[r2SCAN+U] F6MnV (P-1, no. 2): E_form = -3.02 eV per atom
[r2SCAN] Au2YZn9 (I4_1/amd, no. 141): E_form = -0.31 eV per atom
[r2SCAN] Hf2InNb2 (I4/mmm, no. 139): E_form = -0.15 eV per atom
[r2SCAN+rVV10] C29H33BNO2P (P1, no. 1): E_form = -0.08 eV per atom
[r2SCAN] CuRhSe4 (P2/m, no. 10): E_form = -0.34 eV per atom
[r2SCAN] SnTiV2 (P4_2/mmc, no. 131): E_form = -0.20 eV per atom
[r2SCAN] Au5Ca4Si3 (Cm, no. 8): E_form = -0.76 eV per atom
[r2SCAN] H8Mg2OsRa (P4_2/mmc, no. 131): E_form = -0.48 eV per atom
[r2SCAN] As2BrO10Y5 (C2/m, no. 12): E_form = -3.11 eV per atom
[r2SCAN] CuLi8N3 (C2/m, no. 12): E_form = -0.44 eV per atom
[r2SCAN+rVV10] Ba3BiRh (Pm-3m, no. 221): E_form = -0.67 eV per atom
[r2SCAN] C3Sb3Ta2Ti4 (C2/c, no. 15): E_form = -0.67 eV per atom